Computed values

[r²SCAN] orthorhombic Ca1 Ga1 (Pnma): compression modulus = 41 GPa